{"compound": "reduced-density amorphous InGaZnO4 (ρ = 5.24 g cm⁻³)", "system": "O atom (bonded to 1 In, 1 Ga and 1 Zn at 1.82 to 2.14 Å), quenched, defect-free, sample ID 6", "method": "LAK on r2SCAN geometries", "remark": "such values missed their lab check; a learned potential made the glass", "nuclear quadrupole coupling constant C_Q of ¹⁷O [MHz]": 4.92}